hybrid DFT (HSE06) run on monoclinic HfO2 (P21/c), Nb on Hf's site next to a vacancy of O, charge -2, spin 1/2, on the O site with 4 Hf at a mean 2.20 Å, about C1 symmetry, nucleus: O with 2 Hf at 2.01 to 2.02 Å and 1 Nb at 2.08 Å, 2.08 Å from the atom with the most spin finished: smallest-magnitude principal value of the ¹⁷O hyperfine tensor = 2.26 MHz, oxygen-17 hyperfine interaction tensor eigenvalue with the middle absolute value = 4.40 MHz, ¹⁷O HFC principal value Aii (greatest in magnitude) = -13.2 MHz, core contribution to the ¹⁷O Fermi contact term = 2.76 MHz
hybrid DFT (HSE06) run on HfSiO4 (I41/amd), Sb on Hf's site, charge -2, spin 1/2, about D2d symmetry, nucleus: O with 1 Si at 1.61 Å, 1 Hf at 2.13 Å and 1 Sb at 2.25 Å, 2.25 Å from the atom with the most spin, mean of 4 alike (remark: this charge is never the stable one) finished: smallest-magnitude principal value of the ¹⁷O hyperfine tensor = -5.02 MHz, oxygen-17 hyperfine interaction tensor eigenvalue with the middle absolute value = -5.13 MHz, ¹⁷O HFC principal value Aii (greatest in magnitude) = -8.09 MHz, core contribution to the ¹⁷O Fermi contact term = 0.17 MHz
hybrid DFT (HSE06) run on alpha-Al2O3 (R-3c), Hf on Al's site next to Mg on Al's site, charge +1, spin 1/2, about C1 symmetry, nucleus: O with 3 Al at 1.84 to 2.02 Å and 1 Mg at 2.36 Å, with the most spin finished: smallest-magnitude principal value of the ¹⁷O hyperfine tensor = 45.9 MHz, oxygen-17 hyperfine interaction tensor eigenvalue with the middle absolute value = 46.2 MHz, ¹⁷O HFC principal value Aii (greatest in magnitude) = -243 MHz, core contribution to the ¹⁷O Fermi contact term = 81.0 MHz
hybrid DFT (HSE06) run on low quartz (SiO2), (Ga_Si–Ge_Si) defect complex, charge 0, spin 1/2, about C1 symmetry, nucleus: O with 1 Si at 1.60 Å and 1 Ga at 1.78 Å, 2.75 Å from the atom with the most spin (remark: HSE06, which gave the structure, may spread the hole too far) finished: smallest-magnitude principal value of the ¹⁷O hyperfine tensor = -0.75 MHz, oxygen-17 hyperfine interaction tensor eigenvalue with the middle absolute value = -0.93 MHz, ¹⁷O HFC principal value Aii (greatest in magnitude) = -29.3 MHz, core contribution to the ¹⁷O Fermi contact term = 7.60 MHz
hybrid DFT (HSE06) run on cubic Y2O3 (Ia-3), Fe on Y's site, charge +1, spin 2, on the Y site with 6 O at a mean 2.28 Å, about Ci symmetry, nucleus: O with 1 Fe at 2.24 Å and 3 Y at 2.24 to 2.29 Å, 2.24 Å from the atom with the most spin, mean of 2 alike finished: smallest-magnitude principal value of the ¹⁷O hyperfine tensor = -7.62 MHz, oxygen-17 hyperfine interaction tensor eigenvalue with the middle absolute value = -7.89 MHz, ¹⁷O HFC principal value Aii (greatest in magnitude) = -20.6 MHz, core contribution to the ¹⁷O Fermi contact term = 3.79 MHz
hybrid DFT (HSE06) run on monoclinic ZrO2 (P21/c), Tc on Zr's site, charge 0, spin 3/2, about C1 symmetry, nucleus: O with 1 Tc at 2.12 Å and 3 Zr at 2.16 to 2.29 Å, 2.12 Å from the atom with the most spin finished: smallest-magnitude principal value of the ¹⁷O hyperfine tensor = 0.45 MHz, oxygen-17 hyperfine interaction tensor eigenvalue with the middle absolute value = -4.71 MHz, ¹⁷O HFC principal value Aii (greatest in magnitude) = -5.68 MHz, core contribution to the ¹⁷O Fermi contact term = 1.61 MHz
hybrid DFT (HSE06) run on HfZrO4 (Pc), Al on Hf's site next to F on O's site, polar orthorhombic phase, Hf and Zr in alternate (001) planes, charge +1, spin 1/2, on the O site with 2 Hf and 1 Zr at a mean 2.11 Å, about C1 symmetry, nucleus: O with 2 Zr at 2.04 to 2.16 Å and 1 Hf at 2.05 Å, 2.7 Å from the atom with the most spin (remark: a lower, rearranged state exists) finished: smallest-magnitude principal value of the ¹⁷O hyperfine tensor = -5.06 MHz, oxygen-17 hyperfine interaction tensor eigenvalue with the middle absolute value = -5.17 MHz, ¹⁷O HFC principal value Aii (greatest in magnitude) = -26.3 MHz, core contribution to the ¹⁷O Fermi contact term = 5.62 MHz
hybrid DFT (HSE06) run on beta-Ga2O3 (C2/m), (C_O–Ca_Ga) defect complex, charge 0, spin 1/2, on the O site with 3 Ga at a mean 1.91 Å and the Ga site with 6 O at a mean 2.00 Å, about C1 symmetry, nucleus: O with 3 Ga at 1.84 to 1.91 Å, 2.93 Å from the atom with the most spin finished: smallest-magnitude principal value of the ¹⁷O hyperfine tensor = -16.0 MHz, oxygen-17 hyperfine interaction tensor eigenvalue with the middle absolute value = -16.2 MHz, ¹⁷O HFC principal value Aii (greatest in magnitude) = -29.2 MHz, core contribution to the ¹⁷O Fermi contact term = 3.06 MHz